Simulation summary

H2MnO2, neutral Mn vacancy in a sheet, 35-atom cell by RPBE (remark: not the ground state) => theoretical energy separation between the highest filled and lowest empty states 0.509 eV
In2AlN3 (P3m1), Ge substituting for N (next to 4 In), 8.33% Ge by DFT-PBE => theoretical energy separation between the highest filled and lowest empty states 0.000 eV
Ti₂ZrHfSe₈ (#25), Al atom occupying a Ti lattice site (Al(Ti)) (site 1 of 2), 1 of 4 replaced by DFT-PBEsol => theoretical energy separation between the highest filled and lowest empty states 0.000 eV
NiO (#166), P atom occupying an O lattice site (P(O)), 1 of 14 replaced by HSE03 => theoretical energy separation between the highest filled and lowest empty states 0.000 eV
GeBi₂Te₄, Ti atom occupying a Bi lattice site (Ti(Bi)) (site 2 of 2) in a sheet, 1 of 8 replaced by DFT-r2SCAN => theoretical energy separation between the highest filled and lowest empty states 0.350 eV
GeSi5 (Cm), P substituting for Si (site 1 of 10), 1 in 30 by DFT-r2SCAN => theoretical energy separation between the highest filled and lowest empty states 0.000 eV
GaIn₂P₂Sb (#156) by DFT-PBEsol => theoretical energy separation between the highest filled and lowest empty states 0.000 eV
Zn₅MgO₆ (#164), Al atom occupying a Zn lattice site (Al(Zn)) (site 3 of 3), 20% Al-doped by vdW-DF => theoretical energy separation between the highest filled and lowest empty states 0.000 eV
Mg₇S₆Se (#44), Sb atom occupying a S lattice site (Sb(S)) (site 2 of 3), 16.7% Sb-doped by optB88-vdW => theoretical energy separation between the highest filled and lowest empty states 0.000 eV
HgCdSTe (#25), I atom occupying a Te lattice site (I(Te)) (next to 2 Cd and 2 Hg), 1 of 8 replaced by DFT-PBE => theoretical energy separation between the highest filled and lowest empty states 0.000 eV
PbCaB₄C₄ (#97), neutral Ca self-interstitial (Caᵢ), 40-atom host supercell by DFT-PBE => theoretical energy separation between the highest filled and lowest empty states 0.000 eV
GaIn₄As₂Sb₃ (#8), neutral Ga on the Sb site (Ga(Sb)) (site 3 of 3), 30-atom host supercell by r2SCAN+rVV10 => theoretical energy separation between the highest filled and lowest empty states 0.000 eV
Mo₂STe₃ (#156), neutral Te monovacancy (V(Te)) (site 1 of 3), 24-atom host supercell by DFT-PBEsol => theoretical energy separation between the highest filled and lowest empty states 0.113 eV
SnGe₁₅ (#156) by DFT-HSE06 (remark: doubtful: the step to a band edge, which was taken from another method's bands, may not hold here) => theoretical energy separation between the highest filled and lowest empty states 0.000 eV
Ge₃SiC (#160), Sb atom occupying a Si lattice site (Sb(Si)) (site 1 of 2), 1 of 8 replaced by DFT (LDA) => theoretical energy separation between the highest filled and lowest empty states 0.000 eV
AlGa₅N₄As₂ (#156), C atom occupying a N lattice site (C(N)) (site 2 of 4), 1 of 12 replaced by DFT-PBEsol => theoretical energy separation between the highest filled and lowest empty states 0.000 eV